Calculated properties

Zn4STe3 (R3m) by Stillinger-Weber (force field) -> volume per atom 26.1 Å³ per atom
cubic hafnium silicate (F-43m, no. 216), under uniaxial strain of +2.4% in the [110] direction, other dimensions fixed by PBEsol -> ε(0) 3.9; vs lab value: unstrained HfSiO4 (amorphous): static permittivity = 15
Hg2ZnSTe2 (I-4m2) by HSE12 -> calculated bandgap 0.91 eV
rhombohedral GaPd$_6$Ba$_2$As (R-3m, no. 166) by PBEsol -> bulk elastic modulus 92 GPa
orthorhombic MgSnSe$_2$ (Pmc2$_1$, no. 26), lattice parameters set to PbMgSe$_2$ values by r2SCAN -> direction-averaged hole mass m$_h$ (harmonic mean) 0.668 mₑ
trigonal Ti$_2$TaSe$_4$Te$_2$ (P3m1, no. 156), +1% (0001) biaxial strain by r²SCAN+D3(BJ) -> total energy per atom referenced to zero strain 2.231 meV atom⁻¹, average in-plane stress (tensile positive) 1.467 GPa
tetragonal Ga$_2$Al$_4$IrCe (P4/mmm, no. 123) by r2SCAN -> volume per atom 18.3 Å³ per atom
monoclinic C$_6$H$_6$IP (P2$_1$/m, no. 11) by HSE06+D3 -> calculated smallest valence-to-conduction band gap at the same k-point 3.886 eV
orthorhombic Ir$_6$ZrHf$_2$Sc$_3$ (Cmmm, no. 65) by r2SCAN -> volume per atom 17.1 Å³ per atom
tetragonal GaFe$_6$Ge (P4/mmm, no. 123), -1.5% (001) biaxial strain by PBEsol -> relative change in the (001) interplanar spacing 1.908 %
LiAg2F4 (Fd-3m) by WC -> calculated bandgap 0.00 eV
tetragonal FeCuBa$_2$O$_3$S (P4/nmm, no. 129) by HSE06 -> maximum local spin moment 4.132 μ_B